Ga2Te2S (Cc) was studied in LDA (remark: doubtful: it includes the strain energy of another functional's geometry), where its enthalpy of mixing ΔH_mix from the Cc end members Ga2S3 and Ga2Te3 equals 27.05 meV atom⁻¹.